[r2SCAN] tetragonal AgNiFeF6 in P42nm, no. 102: magnetization M = 0.33 μB per atom